DFT results

According to HSEsol, Al incorporated on the Si sublattice (AlSi) in disilicon dinitride oxide (Si₂N₂O) (Cmc2₁) (energetically preferred configuration in each charge state) (remark: not checked against measurements) has a relaxation volume at charge -1, Fermi level at the top of the valence band of 8.7 Å^3, a V_rel (q = -1, E_F = CBM) of -0.8 Å^3, a dE_f/dε_∥ ((001) biaxial strain, tension positive, charge state -1, E_F = E_VBM) of -136 meV/% and a strain derivative of the defect formation energy under uniaxial tension along [100], charge state -1, Fermi level at the VBM of -70 meV/%.

According to DFT-r2SCAN, F incorporated on the O sublattice (FO) in theta-aluminum(III) oxide (C2/m) (energetically preferred configuration in each charge state) (remark: not checked against measurements) has a relaxation volume at charge +1, Fermi level at the top of the valence band of 1.3 Å^3, a V_rel (q = +1, E_F = CBM) of 8.5 Å^3, a dE_f/dε_∥ ((001) biaxial strain, tension positive, charge state +1, E_F = E_VBM) of -21 meV/% and a strain derivative of the defect formation energy under uniaxial tension along [100], charge state +1, Fermi level at the VBM of 12 meV/%.